First-principles data

r2SCAN+rVV10 run on nonpolar o-phase (Pbcn) Hf0.5Zr0.5O2 (101) film with 5 layers of metal ions and vacuum on both sides, bare slab with cations ordered in alternating Hf and Zr planes, Miller indices for a 4.9 × 5.7 × 5.2 Å cell (remark: not checked against measurements; it may have no barrier to the lower form; only metastable; the k-mesh can miss a band edge) finished: higher of the two faces' vacuum levels minus the valence band edge energy = 6.68 eV, lower of the two faces' vacuum levels minus the valence band edge energy = 6.31 eV, depth of the conduction band minimum below the higher of the two surface vacuum levels = 2.42 eV, lower-vacuum-level-side electron affinity = 2.05 eV, calculated band gap Eg (counting any surface states) = 4.26 eV